1. KSbCl2F2 (space group P21/m): r²SCAN volume per atom 24 Å³ per atom
2. CaCuSi (space group P-6m2): r²SCAN total magnetic moment per atom 0.0 μB per atom
3. AgAsF6 (space group R-3), no spin: r²SCAN G 7 GPa, modulus of elasticity in tension 17 GPa
4. Li4AgCl5 (space group R-3m): r²SCAN+rVV10 electron DOS mass 0.98 m_e, smallest principal value of the conduction-band effective mass tensor 0.61 m_e, electron effective mass in the heaviest direction 6.56 m_e, interband spacing to the next-higher band at the electron band edge 2.47 eV, m*_DOS,h 9.00 m_e, effective hole mass m_h* along the direction of smallest mass 4.07 m_e